1. hydroxylated monoclinic ZrO2(-111), with 4.5 bridging OH per nm², surface Zr atom (bonded to 6 O, and to N of the adsorbate; 1.6 Å below the adsorbate-free surface's top heavy atom) beside intact adsorbed NH3, coverage 0.75 per nm²: r2SCAN ΔSCF on r2SCAN+rVV10 geometries (remark: its lab check passed, but had no case like this; a bond of the surface opens; less sure for a transition metal in a compound) binding energy offset of the zirconium 3d5/2 photoemission peak from the substrate's own peak -0.32 eV, Zr 3d5/2 CLS in the initial-state approximation, relative to the substrate peak -0.46 eV, Zr 3d5/2 core-level shift from the substrate line (final-state part only) 0.14 eV
2. H-free a-SiO_xC_y with 9 at.% C (cell composition Si42C10O64), reaction Si-O + HBr → Si-Br + H-O of one molecule with one Si-O bond, at one 1.67 Å bond picked as typical, with the attacked Si bonded to 3 O and 1 C, and the leaving O to 2 Si at an angle of 131° to the bond, at the transition state: r2SCAN+rVV10 (remark: the glass is a bond-switching model) Bader charge on Si at the site of attack 2.94 e, Bader charge q(O) of the leaving atom -1.53 e, AIM charge on the bromine atom from the reactant molecule -0.59 e, QTAIM charge of the transferred H atom 0.65 e
3. dissociation of adsorbed Al(CH3CH(CH2)CH3)Cl2 into adsorbed AlCl2 and adsorbed CH3CH(CH2)CH3 on Al/Ru-terminated RuAl(110): r2SCAN+rVV10//rev-vdW-DF2 (remark: this method puts whole depositions too far uphill; the slab's lower magnetic state isn't used) ΔE_rxn (species adsorbed separately) 0.02 eV
4. CuCl(110), reaction Cu* + Cl* + CF3COOH(g) → Cu(CF3COO)* + HCl(g) at a top Cu atom (originally bonded to 3 Cl), 1.60 nm² cell: ωB97M-V//r2SCAN+rVV10 (remark: not checked against measurements; the whole slab distorted, so it may not be the real surface) ΔE_rxn for the ligand-uptake step 0.87 eV
5. periodic bulk crystal of ScF3 (Pm-3m), etch reaction ScF3(s) + 3 iPrOH(g) → Sc(OiPr)3(g) + 3 HF(g): ωB97M-V//r2SCAN+rVV10 (remark: only r2SCAN+rVV10 has a lab check's verdict) ΔE_overall per atom removed 5.34 eV
6. wurtzite GaN (No. 186), nearest-neighbor Ca_Ga–F_i pair, charge -1, C1 symmetry, local vibrational mode: the 9th highest of 9, in a phonon gap: r²SCAN (remark: its lab check passed, but had no case like this) vibrational frequency in the harmonic approximation 351 cm^-1
7. aniline adsorbed on hydroxylated α-Al2O3(0001), with 5.1 terminal OH and 5.1 bridging OH per nm², coverage 0.73 per nm², intact: ωB97M-V//r2SCAN+rVV10 (remark: not checked against measurements; at best metastable, as a reacted form is lower in r2SCAN+rVV10; a bond of the surface opens) ΔE_ads (negative means binding) -1.27 eV
8. reaction NH* + O* → OH* + N* on Al-terminated Ni2Al3(10-11): harmonic transition-state theory on optB88-vdW//rev-vdW-DF2 (remark: the same calculation in rev-vdW-DF2 missed its lab check on barriers; a much lower path may exist) log10 of the forward rate coefficient in s⁻¹ per surface site at 200 °C, for unit coverages of the reactants -6.0, log10 of the forward rate coefficient in s⁻¹ per surface site at 300 °C, for unit coverages of the reactants -2.7, log10 of the forward rate coefficient in s⁻¹ per surface site at 400 °C, for unit coverages of the reactants -0.4, log10 of the reverse rate constant in s⁻¹ at 300 °C, per site at unit coverages 0.0
9. H_i in a-In-Ga-Zn-O (In:Ga:Zn = 4:1:1), 174-atom sample no. 6: HSE06 + transition-state theory with r2SCAN prefactors (remark: a learned potential made the glass; the activation energy is too high, to judge by measurements) log₁₀(D / cm² s⁻¹) in charge state +1 at 100 °C -21.5, log₁₀(D / cm² s⁻¹) in charge state +1 at 200 °C -16.8, log₁₀(D / cm² s⁻¹) in charge state +1 at 300 °C -13.8, log₁₀(D / cm² s⁻¹) in charge state +1 at 400 °C -11.7
10. gaseous Si(NMe2), name: (dimethylamido)silicon: binary-encounter-Bethe (BEB) theory on Hartree-Fock orbitals with an ωB97M-V threshold (remark: this method missed its lab check) total electron ionization (EI) cross-section maximum 11.6 Å²
11. (11-20) 180° domain wall in wurtzite Al0.667Lu0.333N, the armchair inversion boundary, one random arrangement of 240 sites: LDA on r2SCAN+rVV10 geometries (remark: not checked against measurements) domain wall energy 230 mJ/m², mean domain-wall motion barrier (rigid planar wall, one step) 158 mJ/m²
12. BAs (No. 216), in shear on (110) along [1-10], other stresses relaxed: GGA-PBEsol true shear stress at a shear strain of 21% 17.5 GPa, true shear stress at a shear strain of 24.5% 18.9 GPa, true shear stress at a shear strain of 28% 20.0 GPa, true shear stress at a shear strain of 31.5% 20.9 GPa, true shear stress at a shear strain of 35% 21.4 GPa, true shear stress at a shear strain of 38.5% 21.9 GPa
13. F on O's site in amorphous Ga-Zn oxide (Ga:Zn = 1:1), at an O site originally bonded to Ga at 1.85 Å, Ga at 1.89 Å, Zn at 2.12 Å, Zn at 2.25 Å: HISS (remark: a learned potential made the glass; not checked against measurements; one site in one model) Fermi level, counted upwards from the conduction band minimum, at which the ion takes two electrons and parts into a neutral O vacancy and a distant ion (charge +1) -0.07 eV
14. transition state 2 of the aqueous-phase Sc(OH)2(H2O)-OSc(OH)2(H2O) + H3PO4 reaction (Sc–O scission, cluster model of Sc2O3), 3 further explicit waters, etchant at 1 mol/L, a path on which the metal first binds the new group; at this point: Sc-O breaks and H transfer: ωB97M-V/SMD//B3LYP-D4 bond order (Wiberg) of the Sc–O linkage to the departing fragment 0.20, partial charge on the central Sc from IAO population analysis 1.32 e, IAO-derived partial atomic charge on the O being displaced -0.76 e
15. In-Ga-Zn oxide (amorphous, 1:3:2 metal atomic ratio), metal atom (of those within 4 Å) whose 1s level changes most at an O vacancy (charge +2): LAK on r2SCAN geometries (remark: such values missed their lab check; a learned potential made the glass; some sites include a lasting rearrangement of the glass) mean absolute ⁷¹Ga NQCC (C_Q) across 14 sites where that atom is Ga 28.4 MHz, minimum magnitude of C_Q(⁷¹Ga) over 14 such Ga sites 7.4 MHz, largest magnitude of the ⁷¹Ga quadrupole coupling constant C_Q over 14 sites where the metal is Ga 63.5 MHz, ⁷¹Ga NMR C_Q magnitude spread (1σ, 14 sites where that atom is Ga) 15.2 MHz
16. single Zr adatom on clean TiC(100): transition-state theory on rev-vdW-DF2 with r2SCAN+rVV10's prefactor (remark: the same calculation in r2SCAN+rVV10 missed its lab check on barriers) hopping rate per path in the easiest direction at 25 °C 8100 s⁻¹, hopping rate per path in the easiest direction at 100 °C 520000 s⁻¹, hopping rate per path in the easiest direction at 250 °C 6.1e+07 s⁻¹, hopping rate per path in the easiest direction at 400 °C 8.5e+08 s⁻¹